Calculated properties

Task: estimate the PET-OMat-S (machine-learned potential) result for a neutral ruthenium monovacancy (V_Ru) in trigonal ScRuB [P31m, #157] (27-atom cell, from the pure elements).
Answer: formation enthalpy 2.14 eV